DFT results

ZrNb2Sb (space group Cmcm) by r2SCAN => bulk modulus K 145 GPa
CsZrPS5 (space group P-1) by r2SCAN+rVV10 => Bader partial charge averaged over Cs sites 0.83 e, Bader partial charge averaged over Zr sites 2.17 e, Bader partial charge averaged over P sites 1.65 e, Bader partial charge averaged over S sites -0.93 e
Eu5Cr2O12 (space group C2/m) by r2SCAN => worst-axis resistivity scaling figure of merit ρ0 × λ 852 ×10⁻¹⁶ Ω m², current spin polarization 100 %
Cs2KInBi2 (space group Ibam) by r2SCAN+rVV10 => principal component of the electric field gradient at the cesium site -6.71 ×10²¹ V/m², asymmetry parameter of the electric field gradient at Cs 0.33, absolute value of eQV_zz/h at the cesium nucleus 0.556 MHz, highest pure quadrupole resonance frequency of cesium 0.118 MHz, principal component of the electric field gradient at the potassium site 2.03 ×10²¹ V/m², asymmetry parameter of the electric field gradient at K 0.72
In2GaAlS6 (space group C2/c) by HSE06 => calculated E_gap 2.24 eV
Ni2InS3 (space group Pc) by r2SCAN => total magnetic moment per atom 0.00 μB per atom
SrCuAs2 (space group Cmcm) by r2SCAN => worst-axis resistivity scaling figure of merit ρ0 × λ 162 ×10⁻¹⁶ Ω m²
Ca5Pd6Sn (space group Immm) by r2SCAN => ΔHf -0.66 eV/atom
Sc6CoSb2 (space group P-62m) by r2SCAN => shortest Sc–Co distance 2.65 angstrom, shortest Sc–Sb distance 3.00 angstrom
ZrCuZn5 (space group P4/mmm) by r2SCAN => ε2 at 3 eV excluding the intraband (Drude) term 16, ε2 at 5 eV excluding the intraband (Drude) term 9.0
TlSnVBr6 (space group P312) by r2SCAN+U+rVV10 => effective hole mass parallel to the ab plane 8.3 m0, c-axis hole effective mass 38 m0
Cs2Te4O9 (cesium tetratellurite) (space group I-42d) by r2SCAN => number of electrons in occupied 2p states per O atom 5.0, band center ε_2p − E_VBM of occupied O states -2.60 eV
SrPd2Ge (space group R-3m) by r2SCAN => DOS at the Fermi level 0.50 per eV per atom
SrCaSiO4 (calcium strontium orthosilicate) (space group P2_1/m) by r2SCAN => mean Sr Bader volume 17.2 Å^3, mean Ca Bader volume 11.7 Å^3, mean Si Bader volume 2.7 Å^3, mean O Bader volume 16.5 Å^3
ZnGa2Sn2 (space group P4/mbm) by r2SCAN => bulk modulus K 54 GPa
Cs2UI4Br2 (space group P-1) by r2SCAN+U => effective density of states at the valence band edge at 300 K 7.9e+19 cm⁻³, separation of the two highest valence bands in the VBM spin channel 0.02 eV, absolute energy difference between the majority- and minority-spin VBMs 0.29 eV
Sr2Mg2Cu (space group C2/c) by r2SCAN => shortest Mg–Cu distance 2.71 angstrom, shortest Sr–Cu distance 3.30 angstrom
Mg2CoRhAs2 (space group Ibam) by r2SCAN => ΔHf -0.51 eV/atom
La2AgSi3 (space group Fmmm) by r2SCAN => volume-specific absorption cross-section σ_abs/V of a small sphere in H₂O (400–700 nm) 14 μm²/μm³, volume-specific absorption cross-section σ_abs/V of a small sphere in H₂O (700–1350 nm) 5.7 μm²/μm³
La3BiS6 (space group Cmc2_1) by r2SCAN+rVV10 => energy above hull (E_hull) 52 meV atom⁻¹, cohesive energy 5.34 eV/atom, theoretical density 4.98 g/cm³, ΔHf (incl. SOC) -1.941 eV/atom
NbSn2 (space group Fddd) by r2SCAN => principal component of the electric field gradient at the niobium site -9.46 ×10²¹ V/m², asymmetry parameter of the electric field gradient at Nb 0.17, absolute value of eQV_zz/h at the niobium nucleus 73.2 MHz, highest pure quadrupole resonance frequency of niobium 12.2 MHz
Ba3GeO5 (space group P-43m) by HSE06 => calculated smallest direct gap 3.86 eV, calculated fundamental gap including spin–orbit effects 3.85 eV
NiPd8Al2 (space group Immm) by r2SCAN => absolute value of eQV_zz/h at the aluminum nucleus 1.31 MHz, highest pure quadrupole resonance frequency of aluminum 0.352 MHz
SrCaMn2O6 (space group Pmc2_1) by r2SCAN+U shifted to the HSE06 gap => calculated energy difference ΔE (absorption onset minus band gap) 0.11 eV, E_onset (direct absorption, α = 10/μm) 2.60 eV, direct absorption coefficient at 589 nm 0.00 per μm, ideal solar cell efficiency for a 0.5 μm thick absorber with direct absorption only 13.6 %
CsPu3F9 (space group P-6m2) by r2SCAN+U => Bader partial charge averaged over Cs sites 0.95 e, Bader partial charge averaged over Pu sites 2.11 e, Bader partial charge averaged over F sites -0.81 e
La3Cu2S6 (space group I4/mmm) by r2SCAN => plasma frequency ωp 2.75 eV, root mean square (RMS) electron velocity on the Fermi surface 8.25 ×10⁵ m/s, ρλ 54.7 ×10⁻¹⁶ Ω m², minimum plasma energy ħω_p 0.17 eV, ωp,max 3.37 eV, resistivity–mean free path product along the best axis 36.7 ×10⁻¹⁶ Ω m²
La15Y4Sc (space group P4/mmm) by r2SCAN => total magnetic moment per atom 0.00 μB per atom
ScNi6Ge6 (space group Immm) by r2SCAN => volume-specific absorption cross-section σ_abs/V of a small sphere in H₂O (400–700 nm) 14 μm²/μm³, volume-specific absorption cross-section σ_abs/V of a small sphere in H₂O (700–1350 nm) 5.5 μm²/μm³
ZrTe2 (zirconium ditelluride) (space group R-3m) by r2SCAN+rVV10 => ε2 at 3 eV excluding the intraband (Drude) term 4.9, ε2 at 5 eV excluding the intraband (Drude) term 9.3
Ba2RhPt (space group R3m) by r2SCAN+rVV10 => site-projected magnetic moment of Rh 0.05 Bohr magnetons
La4CBiSb (space group Cmcm) by r2SCAN+rVV10 => bulk modulus K 57 GPa
SrMg2CrN4 (space group Pmn2_1) by r2SCAN => absolute value of eQV_zz/h at the magnesium nucleus 5.51 MHz, highest pure quadrupole resonance frequency of magnesium 1.60 MHz, principal component of the electric field gradient at the chromium site -2.90 ×10²¹ V/m², asymmetry parameter of the electric field gradient at Cr 0.03, absolute value of eQV_zz/h at the chromium nucleus 10.5 MHz, highest pure quadrupole resonance frequency of chromium 5.26 MHz